Computed values

Calculations on strontium iridium boride (Sr3Ir8B6) (space group Fmmm) with r2SCAN yield a plasma frequency of 3.14 eV, a √⟨v_F²⟩ of 5.29 ×10⁵ m/s, a figure of merit ρ0λ of 27.9 ×10⁻¹⁶ Ω m², a ħω_p,min of 2.37 eV, a maximum Drude plasma frequency of 3.58 eV and a resistivity–mean free path product along the best axis of 22.6 ×10⁻¹⁶ Ω m².